Calculated properties

compound	system	functional	remark	result
dissociation of adsorbed SiH4 into adsorbed SiH3 and H on N(CH3)2-precovered Mo(110) (4.5 N(CH3)2 per nm²)	surface cell area 1.12 nm²	harmonic transition-state theory on rev-vdW-DF2	this method missed its lab check on clean surfaces' barriers; the layer rearranges into a higher form than its reference, and a lower one may exist; an adsorbed state may be short-lived; it may split as it lands	log₁₀ of the forward rate constant kf (s⁻¹) at 200 °C 12.2; log₁₀ of the forward rate constant kf (s⁻¹) at 300 °C 12.4; log₁₀ of the forward rate constant kf (s⁻¹) at 400 °C 12.5
NHN* dissociation to N2* + H* at the (10-11) surface of ruthenium	-	harmonic transition-state theory on RPBE//rev-vdW-DF2	-	log₁₀ of the forward rate constant kf (s⁻¹) at 200 °C 6.0; log₁₀ of the forward rate constant kf (s⁻¹) at 300 °C 7.3; log₁₀ of the forward rate constant kf (s⁻¹) at 400 °C 8.3; log10 of the reverse rate constant in s⁻¹ at 300 °C, per site at unit coverages 3.2